Ru11Pt in Pmm2, +0.75% uniaxial strain along [100] | PET-OMat-S (machine-learned potential) | volume per atom: 14.0 Å³ per atom